Relaxed structures from a DFT study of the aqueous oxidation of the Si-Si bond of SiF3-SiH(SiH3)2 (a cluster model of silicon) by HO2⁻; 3 further explicit waters, multistep oxidation

They can include metastable forms and fragments. Learned potentials proposed many of the starting structures.

The reactants' complex (3 F, 14 H, 5 O and 4 Si atoms, charge -1, singlet), relaxed in B3LYP-D4 in a continuum of water:
26
pbc="F F F"
F -0.72 2.535 -0.899
Si 0.041 1.325 -1.641
F -1.054 0.26 -2.139
F 0.393 2.049 -3.056
Si 2.071 0.588 -0.778
Si 2.622 2.026 0.994
Si 1.94 -1.65 -0.091
O -1.855 -0.442 0.732
O -0.571 0.224 0.557
O -2.112 -2.386 -1.057
O -3.741 1.162 -0.194
O -1.257 -2.129 2.69
H 3.065 0.76 -1.873
H 1.544 1.981 2.015
H 2.768 3.422 0.507
H 3.899 1.593 1.617
H 1.65 -1.731 1.362
H 3.25 -2.307 -0.345
H 0.893 -2.375 -0.848
H -0.55 0.853 1.297
H -1.968 -1.636 -0.405
H -1.854 -2.007 -1.909
H -3.634 1.172 -1.156
H -3.004 0.565 0.139
H -0.328 -2.356 2.535
H -1.491 -1.497 1.945

The products' complex (3 F, 14 H, 5 O and 4 Si atoms, charge -1, singlet), relaxed in B3LYP-D4 in a continuum of water:
26
pbc="F F F"
F -1.792 2.314 -1.865
Si -1.118 1.41 -0.671
F -2.626 0.728 -0.348
F 0.389 2.176 -1.007
Si 1.054 -0.599 -1.426
Si 2.081 0.686 -3.105
Si 2.343 -0.615 0.54
O -0.494 -0.078 -1.086
O -1.913 -2.384 -0.161
O -1.2 -2.103 2.524
O -1.062 1.979 0.904
O -1.853 0.503 3.06
H 0.902 -1.999 -1.909
H 1.058 1.297 -3.995
H 2.959 -0.179 -3.943
H 2.928 1.766 -2.536
H 2.429 0.751 1.121
H 1.758 -1.519 1.569
H 3.723 -1.085 0.239
H -1.614 1.053 2.273
H -0.232 -2.142 2.57
H -1.424 -1.16 2.73
H -0.259 2.478 1.116
H -1.554 -1.557 -0.541
H -1.673 -2.322 0.791
H -2.812 0.602 3.155

An intermediate (3 F, 14 H, 5 O and 4 Si atoms, charge -1, singlet), relaxed in B3LYP-D4 in a continuum of water:
26
pbc="F F F"
F 1.727 1.119 -1.152
Si 0.657 0.001 -1.732
F 0.053 1.156 -2.839
F 1.379 -0.826 -2.955
Si -1.546 -0.261 -0.926
Si -1.906 1.525 0.551
Si -3.082 -0.092 -2.687
O 1.116 -1.2 -0.515
O 2.539 -1.534 -0.432
O 0.38 -1.773 2.058
O 1.647 0.292 3.3
O 3.334 0.527 1.152
H -1.796 -1.523 -0.176
H -1.677 2.815 -0.154
H -3.293 1.538 1.092
H -0.965 1.458 1.702
H -2.716 -0.989 -3.816
H -4.454 -0.462 -2.242
H -3.13 1.302 -3.203
H 2.878 -0.835 0.192
H -0.586 -1.786 2.136
H 0.561 -1.569 1.108
H 2.093 -0.053 4.088
H 1.137 -0.475 2.933
H 2.761 0.493 1.959
H 2.887 1.152 0.558

An intermediate (3 F, 14 H, 5 O and 4 Si atoms, charge -1, singlet), relaxed in B3LYP-D4 in a continuum of water:
26
pbc="F F F"
F 1.26 -2.467 0.715
Si 0.507 -0.966 0.35
F -0.24 0.562 -0.054
F 0.515 -1.347 -1.254
Si -1.364 -1.427 1.685
Si -3.329 -1.13 0.44
Si -1.411 0.116 3.449
O 3.757 1.124 -1.463
O 2.913 1.897 -0.584
O -0.339 1.503 -2.596
O 1.851 -0.103 0.881
O 2.11 0.766 -3.557
H -1.369 -2.8 2.267
H -3.318 -1.958 -0.797
H -4.538 -1.508 1.224
H -3.473 0.294 0.037
H -1.467 1.502 2.912
H -0.192 0.003 4.297
H -2.595 -0.081 4.331
H 3.163 0.97 -2.252
H -0.331 1.195 -1.664
H 1.208 1.03 -3.239
H 2.571 -0.664 1.207
H 2.498 1.194 -0.016
H -0.417 2.468 -2.541
H 2.031 -0.175 -3.776

An intermediate (3 F, 14 H, 5 O and 4 Si atoms, charge -1, singlet), relaxed in B3LYP-D4 in a continuum of water:
26
pbc="F F F"
F 2.593 -0.153 -1.604
Si 0.908 -0.066 -1.363
F 0.872 1.483 -2.054
F 0.616 -0.834 -2.843
Si -1.403 0.044 -0.73
Si -1.809 1.223 1.254
Si -2.605 1.199 -2.38
O 0.946 -1.565 -0.395
O 2.2 -2.344 -0.321
O 2.037 -0.258 2.567
O 1.393 0.967 0.318
O 0.198 -2.224 2.118
H -2.092 -1.277 -0.58
H -1.321 2.626 1.141
H -3.261 1.301 1.587
H -1.132 0.612 2.431
H -2.372 0.636 -3.741
H -4.079 1.177 -2.152
H -2.199 2.632 -2.427
H 2.835 -1.73 -0.743
H 1.395 -1.013 2.551
H 2.914 -0.67 2.549
H 1.684 0.469 1.143
H 2.049 1.667 0.166
H 0.323 -1.991 1.164
H -0.69 -1.911 2.344
